Computed values

trigonal ZrCdCSe [No. 156], (11-20) facet, 8.0-Å-thick slab by PBE0@PBE -> theoretical bandgap 2.17 eV
GaAlPSb [R3m], (11-20) surface, 4.1 Å film by LDA -> theoretical bandgap 1.64 eV